DFT results

LAK ΔSCF on r2SCAN geometries run on amorphous In-Ga oxide (In:Ga = 1:2), In atom (with a share of the trapped electrons; neighbours O at 2.17 and 2.18 Å; nearest metal In at 3.08 Å; 2.49 Å from the defect) at an O vacancy holding one H (charge -1; as H on metal; the missing O was bonded to 2 In and 1 Ga; nearest metals Ga at 1.6 Å, In at 2.4 Å, In at 2.5 Å, Ga at 3.2 Å and Ga at 3.4 Å) (remark: not checked against measurements; a learned potential made the glass; metals trap two of the electrons, and in HSE06 such forms are almost never as stable as charge +1; includes a lasting rearrangement of the glass; without the cell's charged background, about 0.2 eV higher per unit of positive charge) finished: In 3d binding energy relative to the average for indium in the defect-free film = -0.33 eV
r2SCAN ΔSCF run on non-crystalline Ga2O3, O atom (neighbours Ga at 1.86 Å (which has 5 O), Ga at 1.86 Å (4 O), Ga at 1.89 Å (5 O)), defect-free, quenched sample 8 (remark: not checked against measurements; a learned potential made the glass) finished: O 1s binding energy relative to the average for oxygen in the defect-free film = -0.19 eV
DFT (r2SCAN) run on Se-doped BAs (F-43m, 6.25% of As sites substituted, 2.3×10²¹ cm⁻³), periodic array of neutral dopants, at the undoped r2SCAN lattice, no spin-orbit coupling (remark: not checked against measurements) finished: Fermi energy referenced to the CBM (RBA, dopant-free host, same electron density) = 0.440 eV, Fermi-level DOS of the undoped crystal in the rigid-band approximation (RBA) at the same electron density n = 9.4e+21 per eV per cm³
r2SCAN+rVV10 run on 0°-aligned CdCl2-on-ZrSe2 heterobilayer in the AbC AbC registry, sites lettered from the bottom, anions in capitals, strained to a common lattice (remark: not checked against measurements) finished: interlayer separation measured between the facing planes of atoms = 3.071 Å, out-of-plane potential difference (top minus bottom, in vacuum) = 64.4 mV, rigid-layer shear mode frequency = 16.1 cm-1, rigid-layer LBM frequency = 31.1 cm-1, interlayer charge transfer (electrons moved from the lower to the upper layer) = -1.53 ×10¹² cm⁻²